According to HSE06 on r²SCAN geometries, an O atom (bonded to 2 Ga and 1 Zn at 1.83 to 1.96 Å) in amorphous In-Ga-Zn oxide (In:Ga:Zn = 1:3:6) (defect-free, quenched sample 1) (remark: such values missed their lab check; a learned potential made the glass) has a ¹⁷O C_Q of 6.29 MHz.